DFT-HSE06 run on MgAlB4 (space group P6/mmm) finished: DOS near E_F (about ±0.2 eV) = 0.080 states/eV per atom
PBEsol+SOC run on Au1 Bi3 Fe1 (space group No. 11) (remark: doubtful) finished: DOS near E_F (about ±0.2 eV) = 0.583 states/eV per atom
optB88-vdW run on Nb1 S3 Te1 W1 (space group No. 156) finished: DOS near E_F (about ±0.2 eV) = 0.552 states/eV per atom
DFT-HSE06 run on C1 Si3 (space group No. 164) finished: DOS near E_F (about ±0.2 eV) = 0.123 states/eV per atom
DFT-PBEsol run on Co2 Dy1 Ti2 (space group No. 139) finished: DOS near E_F (about ±0.2 eV) = 2.403 states/eV per atom, spin polarization near the Fermi level = -63.49 %, largest local magnetic moment (spin contribution) = 4.782 μB
PBEsol+SOC run on Al1 Ti1 (space group No. 123), at the lattice parameters of MnAl finished: DOS near E_F (about ±0.2 eV) = 0.861 states/eV per atom
HISS run on B2 N2 Ni1 Y2 Zn1 (space group No. 115) finished: DOS near E_F (about ±0.2 eV) = 0.255 states/eV per atom
HISS run on Hf2Mo2CN2 (space group Imm2) finished: DOS near E_F (about ±0.2 eV) = 0.313 states/eV per atom
DFT (LDA) run on AlB3As4 (space group R3m), at 10 GPa finished: DOS near E_F (about ±0.2 eV) = 0.119 states/eV per atom
DFT-r2SCAN run on Al1 Ru5 (space group No. 187) finished: DOS near E_F (about ±0.2 eV) = 0.710 states/eV per atom, Drude plasma energy ħω_p averaged over directions = 5.947 eV, ab-plane unscreened plasma frequency = 6.895 eV, c-axis unscreened plasma energy = 3.320 eV, orientation-averaged ρλ product = 7.637 10⁻¹⁶ Ω m², resistivity–mean free path product in the basal plane = 5.703 10⁻¹⁶ Ω m²
DFT-r2SCAN run on Mg1 N4 Ni1 Th2 (space group No. 25), strained +4.5% in shear between [001] and [100] finished: DOS near E_F (about ±0.2 eV) = 0.184 states/eV per atom, energy difference ΔE with respect to the unstrained lattice = 2.060 meV per atom, τ_shear = 0.964 GPa
r²SCAN+SOC run on BaRhZn2 (space group R-3m) finished: DOS near E_F (about ±0.2 eV) = 0.482 states/eV per atom
DFT (LDA) run on Co2 La1 Si1 Sn1 (space group No. 107) finished: DOS near E_F (about ±0.2 eV) = 0.833 states/eV per atom
DFT-r2SCAN run on Nb5 Pt3 (space group No. 65) finished: DOS near E_F (about ±0.2 eV) = 0.719 states/eV per atom
revTPSS run on BaSb2O6 (space group P4/mmm), -2% biaxial strain in the (001) plane finished: DOS near E_F (about ±0.2 eV) = 0.184 states/eV per atom
DFT-r2SCAN run on Ba1 Hf2 La1 O5 (space group No. 123) finished: DOS near E_F (about ±0.2 eV) = 0.157 states/eV per atom
DFT-PBEsol run on Au1 Ca1 Si1 (space group No. 129) finished: DOS near E_F (about ±0.2 eV) = 0.537 states/eV per atom, VRH shear modulus G = 32.75 GPa, VRH Young's modulus = 84.57 GPa, C11 = 109.5 GPa, C12 = 33.11 GPa, C13 = 55.04 GPa
r²SCAN+SOC run on ordered Ta0.5Nb1.5Ni (space group No. 38), biaxially strained by -2.4% in the (100) plane, cell otherwise fixed finished: DOS near E_F (about ±0.2 eV) = 0.754 states/eV per atom, energy difference ΔE with respect to the unstrained lattice = 24.64 meV per atom, half-trace of the in-plane stress tensor (compression negative) = -11.23 GPa
HSEsol run on C2 N3 Nb4 V1 (space group No. 187) finished: DOS near E_F (about ±0.2 eV) = 0.351 states/eV per atom
DFT-HSE06 run on CdIr2Sn2 (space group P-3m1), +1% biaxial strain in the (0001) plane finished: DOS near E_F (about ±0.2 eV) = 0.322 states/eV per atom, energy difference ΔE with respect to the unstrained lattice = 2.795 meV per atom, half-trace of the in-plane stress tensor (compression negative) = 2.290 GPa
OFR2 run on PtRh (space group P4/mmm) finished: DOS near E_F (about ±0.2 eV) = 1.743 states/eV per atom
DFT (LDA) run on Ru1 V2 (space group No. 139) finished: DOS near E_F (about ±0.2 eV) = 0.712 states/eV per atom, ⟨v_F⟩ = 4.423 10⁵ m/s, VRH shear modulus G = 117.6 GPa, VRH Young's modulus = 308.1 GPa, C11 = 453.8 GPa, C12 = 188.8 GPa
DFT-HSE06 run on Ga1 Pt1 Rh2 (space group No. 123), at the lattice parameters of Rh2PtSn finished: DOS near E_F (about ±0.2 eV) = 0.525 states/eV per atom, ⟨v_F⟩ = 5.773 10⁵ m/s
DFT-r2SCAN run on Ag1 Bi1 Cu2 (space group No. 59) finished: DOS near E_F (about ±0.2 eV) = 0.293 states/eV per atom
DFT-HSE06 run on Au2 B1 (space group No. 58) finished: DOS near E_F (about ±0.2 eV) = 0.244 states/eV per atom
rev-vdW-DF2 run on Ge2 Hf1 Pd1 (space group No. 123) finished: DOS near E_F (about ±0.2 eV) = 0.525 states/eV per atom, ⟨v_F⟩ = 5.642 10⁵ m/s
DFT-HSE06 run on C1 Co3 Pd1 (space group No. 221) finished: DOS near E_F (about ±0.2 eV) = 0.342 states/eV per atom, spin polarization near the Fermi level = -44.19 %, largest local magnetic moment (spin contribution) = 2.107 μB
DFT (LDA) run on La1 Ni1 O2 (space group No. 123), (001) biaxial strain, ε = -1.6% finished: DOS near E_F (about ±0.2 eV) = 0.311 states/eV per atom, ⟨v_F⟩ = 5.040 10⁵ m/s, largest local magnetic moment (spin contribution) = 0.000 μB
MVS run on B4 Cr1 (space group No. 71), -1.6% uniaxial strain parallel to [100] finished: DOS near E_F (about ±0.2 eV) = 0.086 states/eV per atom
PBEsol+SOC run on N4 Sc1 Zr3 (space group No. 221) finished: DOS near E_F (about ±0.2 eV) = 0.291 states/eV per atom
DFT-HSE06 run on Au4 Lu1 (space group No. 139), at the lattice parameters of LaAu4 finished: DOS near E_F (about ±0.2 eV) = 0.384 states/eV per atom
SCAN run on Ge5Si2C (space group P3m1), +1.5% uniaxial strain along [11-20], other dimensions held finished: DOS near E_F (about ±0.2 eV) = 0.065 states/eV per atom